O at the Σ7(321)[-111] symmetric tilt GB in fcc Rh, interstitial solute, areal density 1.23 nm⁻² / r2SCAN / d$_{min}$(O-Rh): 2.03 Å / oxygen solute charge by Bader partitioning: -0.90 e / segregation-induced normal expansion of the grain boundary, relative to the undecorated boundary: 0.06 Å